Calculated properties

When an isolated pair of neutral Ti and Kr atoms (lowest electronic state found, relative to the separate atoms) is calculated with scalar-relativistic r²SCAN (remark: not checked against measurements), the V(r = 0.25 Å) is 8474.8 eV, the V(r = 0.3 Å) is 5550.9 eV, the V(r = 0.35 Å) is 3858.7 eV, the V(r = 0.4 Å) is 2668.2 eV, the V(r = 0.45 Å) is 1874.7 eV and the V(r = 0.5 Å) is 1360.4 eV.

We ran scalar-relativistic CCSD(T) on an isolated Ne⁰–Pd⁰ atom pair (lowest-energy electronic solution found, vs. two non-interacting atoms) (remark: not checked against measurements) and found that its V(r = 0.6 Å) is 500.9 eV, its V(r = 0.7 Å) is 293.9 eV, its V(r = 0.8 Å) is 180.9 eV, its V(r = 0.9 Å) is 114.4 eV, its V(r = 1 Å) is 72.68 eV and its V(r = 1.1 Å) is 45.91 eV.

When an isolated Ca⁰–Os⁰ atom pair (lowest-energy electronic solution found, vs. two non-interacting atoms) is calculated with scalar-relativistic MP2 (remark: not checked against measurements; lacks spin-orbit coupling, which matters here), the V(r = 1 Å) is 136.4 eV, the V(r = 1.1 Å) is 83.98 eV, the V(r = 1.2 Å) is 51.62 eV, the V(r = 1.3 Å) is 31.12 eV, the V(r = 1.8 Å) is 1.485 eV and the V(r = 2.2 Å) is -0.275 eV.

When an isolated Rh⁰–Cs⁰ atom pair (lowest-energy electronic solution found, vs. two non-interacting atoms) is calculated with scalar-relativistic MP2 (remark: not checked against measurements), the V(r = 0.8 Å) is 682.6 eV, the V(r = 1 Å) is 273.0 eV, the V(r = 1.1 Å) is 171.2 eV, the V(r = 1.2 Å) is 107.0 eV, the V(r = 1.3 Å) is 66.49 eV and the V(r = 1.4 Å) is 40.81 eV.

When an isolated Ti⁰–As⁰ atom pair (lowest-energy electronic solution found, vs. two non-interacting atoms) is calculated with scalar-relativistic LDA (remark: not checked against measurements), the V(r = 1.2 Å) is 40.54 eV, the V(r = 1.3 Å) is 25.35 eV, the V(r = 1.4 Å) is 15.01 eV, the V(r = 1.5 Å) is 8.273 eV, the V(r = 1.6 Å) is 3.377 eV and the V(r = 1.8 Å) is -1.982 eV.

When an isolated Mg⁰–Cu⁰ atom pair (lowest-energy electronic solution found, vs. two non-interacting atoms) is calculated with scalar-relativistic LDA (remark: not checked against measurements), the V(r = 1.6 Å) is 2.842 eV, the V(r = 1.8 Å) is 0.318 eV, the V(r = 2 Å) is -0.856 eV and the V(r = 2.2 Å) is -1.320 eV.

When an isolated Se⁰–Cs⁰ atom pair (lowest-energy electronic solution found, vs. two non-interacting atoms) is calculated with scalar-relativistic LDA (remark: not checked against measurements), the V(r = 1.3 Å) is 71.06 eV, the V(r = 1.4 Å) is 48.06 eV, the V(r = 1.5 Å) is 32.25 eV, the V(r = 1.6 Å) is 21.44 eV, the V(r = 1.8 Å) is 8.899 eV and the V(r = 2 Å) is 2.617 eV.

When an isolated Ca⁰–Mo⁰ atom pair (lowest-energy electronic solution found, vs. two non-interacting atoms) is calculated with scalar-relativistic CCSD(T) (remark: not checked against measurements; less sure, as one determinant describes the pair poorly), the V(r = 1.8 Å) is 4.216 eV, the V(r = 2 Å) is 2.490 eV and the V(r = 2.2 Å) is 1.507 eV.